DFT results

DFT-HSE06 predicts that Au9Zn2Cu [Cmmm, no. 65] (remark: doubtful: it includes the strain energy of another functional's geometry) has a heat of formation of -0.1 eV atom⁻¹.
DFT-r2SCAN gives Be2Hg6S5Se3 [P3m1, no. 156] a heat of formation of -0.3 eV atom⁻¹.
DFT-PBEsol predicts that Ba3CrN3 [Cmcm, no. 63] has a heat of formation of -0.8 eV atom⁻¹.
DFT-PBEsol predicts that Hf2PdC [Cmcm, no. 63] has a heat of formation of -0.8 eV atom⁻¹.
MACE-MPA-0 (machine-learned potential) predicts that CdHg2SSe2 [Imm2] has a heat of formation of -0.3 eV atom⁻¹.
rSCAN gives RbY2TlSe4 [P-6m2, no. 187] a heat of formation of -1.8 eV atom⁻¹.
DFT-r2SCAN predicts that Co3GeO4 [I-42m] has a heat of formation of -1.0 eV atom⁻¹.
DFT-PBEsol gives Ni3InSn3 [Cm, no. 8] a heat of formation of -0.3 eV atom⁻¹.
GAM predicts that Co5Pd2 [Immm, no. 71] (spins ferromagnetic) (remark: doubtful: it includes the strain energy of another functional's geometry) has a heat of formation of 0.1 eV atom⁻¹.
WC gives Be4HgTe5 [I-4m2, no. 119] (remark: doubtful: it includes the strain energy of another functional's geometry) a heat of formation of -0.3 eV atom⁻¹.
MACE-MPA-0 (machine-learned potential) predicts that PbMgSe2 [Pmc21, no. 26] has a heat of formation of -0.8 eV atom⁻¹.
SOGGA predicts that Zr2Au4Cd3 [P-3m1, no. 164] has a heat of formation of -0.4 eV atom⁻¹.